First-principles data

Compound  Symmetry  Functional  Remark  Result  experiment
SrAl2Si2  Pnma  r2SCAN  -  Sr 4d projected DOS at the Fermi level (states/eV per Sr atom) 0.035; Al 3p projected DOS at the Fermi level (states/eV per Al atom) 0.015; Si 3p projected DOS at the Fermi level (states/eV per Si atom) 0.090  -
KLi2Bi  Pmmn  r2SCAN+rVV10  -  electron density-of-states effective mass 0.17 m_0; effective density of states at the conduction band edge at 300 K 1.8e+18 cm⁻³; energy difference between the first and second conduction bands 0.79 eV; mh 0.34 m_0; density-of-states mass md* for holes 0.74 m_0; effective DOS Nv (T = 300 K) 1.6e+19 cm⁻³  -
CrNbSe5  P21/m  r2SCAN+rVV10  -  average Bader volume per Cr atom 10.4 Å^3; average Bader volume per Nb atom 12.9 Å^3; average Bader volume per Se atom 25.6 Å^3  -
SrGe2O5  C2/c  r2SCAN  elastically unstable  crystallographic density Dx 5.40 g/cm3  -
C8H15AlN4O8P2  P-1  r2SCAN+rVV10  -  Pugh's ratio B/G 2.52; longitudinal wave speed cL 4.46 km s⁻¹; speed of sound (transverse waves) 2.27 km s⁻¹; mean sound velocity vm 2.55 km s⁻¹; T_Debye 358 K; minimum lattice thermal conductivity κ_min 1.1 W/mK  -
La7Y  Fm-3m  r2SCAN  -  mean Bader charge on lanthanum atoms -0.01 e; mean Bader charge on yttrium atoms 0.08 e  -
ZrPdPtAu  I-4m2  r2SCAN  -  imaginary part of the dielectric constant due to interband transitions at 3 eV 19; imaginary part of the dielectric constant due to interband transitions at 5 eV 11  -
Ti5Si2Sb  I4/mcm  r2SCAN  -  volume-normalised absorption cross-section of a small spherical particle in water over 400–700 nm 16 μm²/μm³; volume-normalised absorption cross-section of a small spherical particle in water over 700–1350 nm 6.3 μm²/μm³  -
Sb3AsSe6  P21/m  r2SCAN+rVV10  -  average Bader volume per Sb atom 23.2 Å^3; average Bader volume per As atom 21.8 Å^3; average Bader volume per Se atom 31.3 Å^3  -
MnPO4  C2/c  r2SCAN+U  -  Néel temperature 11 K; T_ord (mean field) 25 K; Curie–Weiss temperature -13 K  MnPO4 (phase not stated): Curie-Weiss temperature = -53 K
Ba3FeS5  Pnma  r2SCAN+rVV10  -  Vzz(Fe) 3.59 ×10²¹ V/m²; (Vxx − Vyy)/Vzz at the Fe site 0.25  -
LaMg4Pd  Pmma  r2SCAN  -  modulus of rigidity (G) 22.7 GPa; elastic modulus 59.0 GPa; Poisson's coefficient ν 0.30; crystallographic density Dx 3.99 g/cm3; bulk modulus −V(∂P/∂V) 48.3 GPa; AU 1.3  -
BiSc4Te2Se  P2/m  r2SCAN  -  total DOS at the Fermi energy calculated with SOC 0.58 per eV per atom  -
LaCoRu  Imma  r2SCAN  -  unscreened free-electron (Drude) plasma energy 3.38 eV; minimum unscreened plasma energy over polarizations 2.75 eV; lowest plasmon energy 13.12 eV; solar absorptance αs (opaque) 41 %; T_vis of a 10 nm film 16 %; spectral width of the hyperbolic regime 0.00 eV  -
YRh6P4  P-6  r2SCAN  -  interband ε2 averaged over 800–2500 nm 26  -
Ba2PtAu3Ga4  P-4m2  r2SCAN  -  imaginary part of the dielectric constant due to interband transitions at 3 eV 6.1; imaginary part of the dielectric constant due to interband transitions at 5 eV 6.2  -